DFT-HSE06 gives Li2HgBr4 (space group I-42m) (at 1.5 GPa) a calculated band gap Eg of 3.3 eV.
DFT-HSE06 predicts that Cu2CdSnSSe3 (space group Cm) (+3% strain along the [010] axis, no transverse cell relaxation) has a calculated Eg^dir of 0.715 eV, an energy relative to the unstrained structure of 6.618 meV/atom and a uniaxial stress (tension positive) of 2.969 GPa.
rMS-RPBEl gives CsLi2Bi (space group Pmmn) an electron band mass of 0.15 mₑ.
DFT-r2SCAN predicts that Sc2AlN3 (space group P-3m1) (remark: without LO-TO splitting) has an ω_max(Γ) of 718 cm⁻¹.